First-principles data

When Mg2In2S3Te2 [P-3m1] is calculated with DFT (r2SCAN), the electron effective mass m* is 0.32 m₀. When gallium vanadate [#88] is calculated with DFT (PBEsol), the electron effective mass m* is 1.77 m₀. When Mg3CdZn2Te6 [#8] is calculated with DFT (PBEsol), the electron effective mass m* is 0.13 m₀. We ran vdW-DF-cx on NaLa2TlS4 [#10] (remark: doubtful) and found that its electron effective mass m* is 0.83 m₀. We ran r²SCAN+D3(BJ) on C2Cl4N3P [#63] (uniaxial strain ∥ [001]: -3%, transverse dimensions constant) (remark: doubtful) and found that its electron effective mass m* is 3.43 m₀. When CsKNa2Mg4Bi4 [I4mm] is calculated with mBJ, the electron effective mass m* is 0.15 m₀. When LaTlSeTe [#160] is calculated with WC, the electron effective mass m* is 1.17 m₀. When K3TeO3F3 [#146] ((0001) biaxial strain, ε = +1.5%) is calculated with DFT (r2SCAN), the electron effective mass m* is 0.76 m₀.